First-principles data

[CCSD(T)//ωB97X-D3(BJ)] gaseous PdCp(NH2), name: amido(cyclopentadienyl)palladium (remark: not checked against measurements): vertical electron affinity (VEA) = 0.91 eV, adiabatic electron affinity (rearranged anion) = 1.49 eV